Calculated properties

Nb$_2$Pd$_9$Sc (P4/mmm) | r2SCAN | quadrupole coupling size (Nb): 9.83 MHz | highest NQR line (Nb): 1.64 MHz
LaCu4P3 (P4/mmm) | r2SCAN | quadrupole coupling size (Cu): 9.43 MHz | highest NQR line (Cu): 4.98 MHz
BaRhBiSb (Cmcm) | r²SCAN+rVV10 | quadrupole coupling size (Sb): 222 MHz | highest NQR line (Sb): 66.4 MHz
CuHfPd$_6$ (P4/mmm) | r2SCAN | quadrupole coupling size (Cu): 3.04 MHz | highest NQR line (Cu): 1.52 MHz
Br$_6$NaRbTe (P312) | r²SCAN+rVV10 | quadrupole coupling size (Na): 0.453 MHz | highest NQR line (Na): 0.227 MHz | field gradient Vzz (Te): 0.27 ×10²¹ V/m² | field gradient's asymmetry (Te): 0.00 | field gradient Vzz (Br): 38.9 ×10²¹ V/m² | field gradient's asymmetry (Br): 0.11
BaNa$_2$Sb$_2$Zn (Pmc2$_1$) | r²SCAN+rVV10 | quadrupole coupling size (Zn): 9.09 MHz | highest NQR line (Zn): 2.44 MHz
Ag$_6$In$_2$Zn (P4$_2$/mnm) | r2SCAN | quadrupole coupling size (In): 48.7 MHz | highest NQR line (In): 8.03 MHz
Hf$_2$Ti$_3$Zr$_2$ (C2/m) | r2SCAN | quadrupole coupling size (Zr): 18.5 MHz | highest NQR line (Zr): 5.29 MHz